reaction SiH3N(CH3)2* → N(CH3)2* + SiH3* on Si-terminated IrSi(011) (axes b < a < c) precovered with 19.1 Ir per nm², 1.57 nm² cell
functional: r2SCAN+rVV10//rev-vdW-DF2
remark: the same calculation in rev-vdW-DF2 missed its lab check on clean surfaces' barriers; it may split as it lands; only an estimate, as no saddle converged; a reactant or product has no intact minimum; further bonds break past the saddle
E$_{a}$ from the adsorbed reactant: 0.01 eV

formation of CH* and OH* from CHOH* on iridium (111) precovered with CH$_{3}$C at an areal density of 5.8 × 10¹⁴ cm⁻², 1.03 nm² cell
functional: r2SCAN+rVV10//rev-vdW-DF2
remark: the same calculation in rev-vdW-DF2 missed its lab check on clean surfaces' barriers
E$_{a}$ from the adsorbed reactant: 0.57 eV
reverse E$_{a}$ relative to isolated adsorbed products: 0.91 eV
ΔE$_{a}$,app (covered − clean), with gas-phase reference states: 0.31 eV

the reaction CH2CHO* → CH2CO* + H* on Pt(111)
functional: rev-vdW-DF2
remark: this method missed its lab check
E$_{a}$ from the adsorbed reactant: 0.32 eV

reaction Co(tmeda)Cl2* → CoCl2* + tmeda* on Si-terminated CoSi2(111) precovered with 5.4 CH3 per nm², 1.49 nm² cell, tmeda: tetramethylethylenediamine
functional: r2SCAN+rVV10//rev-vdW-DF2
remark: the same calculation in rev-vdW-DF2 missed its lab check on clean surfaces' barriers; the surface itself rearranges; DFT didn't follow the whole path
E$_{a}$ from the adsorbed reactant: 0.80 eV
ΔE$_{a}$,app (covered − clean), with gas-phase reference states: 0.47 eV

reaction Cu(CF3C(O)CC(CF3)O)(hfac)* → Cu(hfac)* + CF3C(O)CC(CF3)O* on Al/Cu-terminated θ-CuAl2(101), hfac: hexafluoroacetylacetonate
functional: optB88-vdW//rev-vdW-DF2
remark: the same calculation in rev-vdW-DF2 missed its lab check; the surface itself rearranges
E$_{a}$ from the adsorbed reactant: 0.30 eV

reaction MoBr$_{4}$* → MoBr$_{3}$* + Br* on Si-terminated tetragonal MoSi$_{2}$(112) precovered with 4.0 N(CH$_{3}$)$_{2}$ per nm², 1.24 nm² cell
functional: RPBE//rev-vdW-DF2
remark: an adsorbed state may be short-lived; the surface itself rearranges; the layer rearranges into a higher form than its reference, and a lower one may exist; the path may rise further; only an estimate, as no saddle converged; the reactant is unbound in this method, so this means little
E$_{a}$ from the adsorbed reactant: 3.66 eV

SiH$_{3}$CH$_{3}$* → SiH$_{2}$CH$_{3}$* + H* on Ru/Si-terminated CsCl-type RuSi(110) with 7.2 Cl/nm² preadsorbed, 0.97 nm² cell
functional: RPBE//rev-vdW-DF2
remark: the layer rearranges into a higher form than its reference, and a lower one may exist; the surface itself rearranges; the reactant is unbound in this method, so this means little
E$_{a}$ from the adsorbed reactant: 0.45 eV

CH$_{2}$CHCHC(ads) → CHCHCHC(ads) + H(ads) on the Co(0001) surface
functional: RPBE//rev-vdW-DF2
E$_{a}$ from the adsorbed reactant: 0.59 eV

reaction Hf(CH3O)(MeCp)2N* → Hf(MeCp)2N* + CH3O* on Hf/N-terminated HfN(100)
functional: r2SCAN+rVV10//rev-vdW-DF2
remark: the same calculation in rev-vdW-DF2 missed its lab check
E$_{a}$ from the adsorbed reactant: 1.34 eV

reaction Ru(cymene)(tmm)* → Ru(cyclo[C(CH(CH3)2)CHCHC(CH2)CHCH])(tmm)* + H* on Ru(0001) precovered with 5.0 O per nm², 1.59 nm² cell, cymene: p-cymene, tmm: trimethylenemethane
functional: RPBE//rev-vdW-DF2
remark: the reactant is unbound in this method, so this means little
E$_{a}$ from the adsorbed reactant: 0.62 eV

formation of Rh(CH$_{2}$CHCH$_{2}$)(CO)* and CO* from Rh(CH$_{2}$CHCH$_{2}$)(CO)$_{2}$* on rhodium (111) precovered with NH at an areal density of 6.0 × 10¹⁴ cm⁻², 1.01 nm² cell
functional: optB88-vdW//rev-vdW-DF2
remark: the same calculation in rev-vdW-DF2 missed its lab check on clean surfaces' barriers; the layer rearranges into a higher form than its reference, and a lower one may exist
E$_{a}$ from the adsorbed reactant: 0.15 eV
TS energy vs. gas-phase reactant: -2.24 eV
ΔE$_{a}$,app (covered − clean), with gas-phase reference states: 0.75 eV

SiH$_{3}$CH$_{3}$* dissociation into SiH$_{2}$CH$_{3}$* and H* on Si-terminated NbSi$_{2}$(10-12) with 5.2 preadsorbed I atoms per nm², 1.53 nm² cell
functional: RPBE//rev-vdW-DF2
remark: the surface itself rearranges; an adsorbed state may be short-lived; the layer rearranges into a higher form than its reference, and a lower one may exist; the reactant is unbound in this method, so this means little
E$_{a}$ from the adsorbed reactant: 0.25 eV

the reaction Ru(Me-amd)2(CO)2* → Ru(CH3NC(CH3)NCH2)(Me-amd)(CO)2* + H* on Al-terminated RuAl(100) precovered with 14.9 Al per nm², 1.61 nm² cell, Me-amd: N,N'-dimethylacetamidinate
functional: r2SCAN+rVV10//rev-vdW-DF2
remark: the same calculation in rev-vdW-DF2 missed its lab check on clean surfaces' barriers; the surface itself rearranges; the layer is metastable
E$_{a}$ from the adsorbed reactant: 1.67 eV
TS energy vs. gas-phase reactant: -0.84 eV

reaction Co(Me-amd)2* → Co(CH3NC(CH3)NCH2)(Me-amd)* + H* on Co/Si-terminated CoSi(100) precovered with 20.5 Co per nm², 1.56 nm² cell, Me-amd: N,N'-dimethylacetamidinate
functional: r2SCAN+rVV10//rev-vdW-DF2
remark: the same calculation in rev-vdW-DF2 missed its lab check on clean surfaces' barriers; the energy of spin polarization is rev-vdW-DF2's; the slab's lower magnetic state isn't used; may be off by tenths of an eV, from the treatment of spin; may be bound too weakly, as this method favours another spin
E$_{a}$ from the adsorbed reactant: 0.69 eV

CH$_{3}$C(CH$_{2}$)CH$_{3}$* → CH$_{3}$C(CH$_{2}$)CH$_{2}$* + H* step on a η2-CuAl(001) slab with Al/Cu termination, Miller indices referred to axes b < c < a
functional: optB88-vdW//rev-vdW-DF2
remark: the same calculation in rev-vdW-DF2 missed its lab check
E$_{a}$ from the adsorbed reactant: 1.26 eV
TS energy vs. gas-phase reactant: 0.01 eV

reaction MoO2(acac)2* → MoO2(acac)* + acac* on Mo(321) precovered with 16.2 B per nm², 1.67 nm² cell, acac: acetylacetonate
functional: rev-vdW-DF2
remark: this method missed its lab check on clean surfaces' barriers; the barrier may be too high, as the path starts above the reactants' lowest state
E$_{a}$ from the adsorbed reactant: 1.43 eV
TS energy vs. gas-phase reactant: -2.74 eV

SiHF* → SiF* + H* step on ZrSi$_{2}$(021) with Si termination and axes c < a < b
functional: RPBE//rev-vdW-DF2
remark: the barrier may be too low, as DFT didn't follow the whole path
E$_{a}$ from the adsorbed reactant: 0.21 eV

transfer of one hydrogen atom from Ni(CH$_{2}$CHCH$_{2}$)$_{2}$* to the surface, leaving Ni(CH$_{2}$CHCH$_{2}$)(CH$_{2}$CHCH)*, on NiAl(110) (Al/Ni-terminated, 2.1 preadsorbed CH$_{2}$CHCH$_{2}$/nm²), 0.94 nm² cell
functional: optB88-vdW//rev-vdW-DF2
remark: the same calculation in rev-vdW-DF2 missed its lab check on clean surfaces' barriers
E$_{a}$ from the adsorbed reactant: 0.70 eV

elementary step Ni(CH$_{3}$N(CH$_{2}$)CH$_{2}$CH$_{2}$N(CH$_{3}$)CH$_{3}$)_ad → Ni_ad + CH$_{3}$N(CH$_{2}$)CH$_{2}$CH$_{2}$N(CH$_{3}$)CH$_{3}$_ad on aluminum-terminated Ni$_{2}$Al$_{3}$(10-11)
functional: rev-vdW-DF2
remark: this method missed its lab check; the surface itself rearranges
E$_{a}$ from the adsorbed reactant: 1.09 eV

Si$_{2}$Cl$_{6}$* dissociation to 2 SiCl$_{3}$* on the Si termination of NiSi$_{2}$(111), precovered with 7.8 Cl per nm², 1.15 nm² cell
functional: optB88-vdW//rev-vdW-DF2
remark: the same calculation in rev-vdW-DF2 missed its lab check on clean surfaces' barriers; only an estimate, as no saddle converged
E$_{a}$ from the adsorbed reactant: 2.99 eV
TS energy vs. gas-phase reactant: 2.45 eV

reaction SiIOC(CH$_{3}$)(CHC(CH$_{3}$)(O))* ⟶ acac* + SiI* on a ScSi(010) slab terminated by Sc and Si (cell axes ordered c < a < b), acac: acetylacetonate
functional: RPBE//rev-vdW-DF2
remark: close to its periodic image, so may depend on the cell's size; the path may rise further; the barrier may be far too high, as the path may not begin at the reactant's lowest pose; only an estimate, as no saddle converged; further bonds break past the saddle
E$_{a}$ from the adsorbed reactant: 0.91 eV

AlBrI* → AlBr* + I* step on Al-terminated D0₂₃-ZrAl$_{3}$(110)
functional: optB88-vdW//rev-vdW-DF2
remark: the same calculation in rev-vdW-DF2 missed its lab check
E$_{a}$ from the adsorbed reactant: 0.15 eV

loss of the Cp ligand from surface-bound AlH2Cp, with AlH$_{2}$ and Cp both left adsorbed, on Al/Co-terminated CoAl(110)
functional: rev-vdW-DF2
remark: this method missed its lab check; an adsorbate's ring lies on the surface, and has nearly left its metal; the program warned about an electronic state
E$_{a}$ from the adsorbed reactant: 0.64 eV

RhCl3* → RhCl2* + Cl* on Rh-precovered Al/Rh-terminated RhAl(110) (15.8 Rh/nm²), surface cell area 1.01 nm²
functional: RPBE//rev-vdW-DF2
remark: the surface itself rearranges; it may split as it lands
E$_{a}$ from the adsorbed reactant: 0.09 eV

reaction Ni(CH2CHCH2)(Cp)* → Ni(cyclo[CCHCHCHCH])(CH2CHCH2)* + H* on Ni-terminated δ-Ni2Si(100) (axes b < a < c) precovered with 7.6 H per nm², 1.05 nm² cell
functional: r2SCAN+rVV10//rev-vdW-DF2
remark: the same calculation in rev-vdW-DF2 missed its lab check on clean surfaces' barriers; the layer rearranges into a higher form than its reference, and a lower one may exist; an adsorbate's ring lies on the surface, and has nearly left its metal; DFT didn't follow the whole path
E$_{a}$ from the adsorbed reactant: 1.28 eV

C–O bond scission in adsorbed CO on TaSi$_{2}$(10-12) (Si-terminated) with 15.7 extra Si atoms per nm², 1.53 nm² cell
functional: r2SCAN+rVV10//rev-vdW-DF2
remark: the same calculation in rev-vdW-DF2 missed its lab check on clean surfaces' barriers; an adsorbed state may be short-lived; the layer has a lower arrangement that the search missed; the saddle has no imaginary mode on a rigid slab; the surface itself rearranges; the layer is metastable
E$_{a}$ from the adsorbed reactant: 0.57 eV

reaction Ni(CH3N(CH3)CH2C(CH3)O)* → Ni* + CH3N(CH3)CH2C(CH3)O* on Ni/Si-terminated NiSi(010) (axes b < a < c)
functional: RPBE//rev-vdW-DF2
remark: the barrier may be too low, as DFT didn't follow the whole path
E$_{a}$ from the adsorbed reactant: 0.61 eV